DFT results

gallium monoarsenide (GaAs), substitutional Ba on the Ga site; DFT (r2SCAN); nearest-neighbour distance d$_{NN}$ of Ba (neighbour: As), charge +1 2.95 Å; off-center displacement of Ba (charge state +1) 1.21 Å; nearest-neighbour distance d$_{NN}$ of Ba (neighbour: As), charge 0 2.93 Å; off-center displacement of Ba (charge state 0) 1.11 Å; nearest-neighbour distance d$_{NN}$ of Ba (neighbour: As), charge -1 2.89 Å; off-center displacement of Ba (charge state -1) 1.03 Å
aluminium arsenide (AlAs), substitutional Ba on the Al site; DFT (r2SCAN); nearest-neighbour distance d$_{NN}$ of Ba (neighbour: As), charge +1 2.94 Å; off-center displacement of Ba (charge state +1) 1.11 Å; nearest-neighbour distance d$_{NN}$ of Ba (neighbour: As), charge 0 2.90 Å; off-center displacement of Ba (charge state 0) 0.97 Å; nearest-neighbour distance d$_{NN}$ of Ba (neighbour: As), charge -1 2.93 Å; off-center displacement of Ba (charge state -1) 0.81 Å